Calculated properties

According to DD-RSH-CAM, a palladium dopant on a titanium site in macedonite (PbTiO3) has a r_min(Pd–O), charge state q = -3 of 2.02 Å, an off-center displacement of Pd (charge state -3) of 1.00 Å, a r_min(Pd–O), charge state q = -4 of 2.00 Å and an off-center displacement of Pd (charge state -4) of 1.10 Å.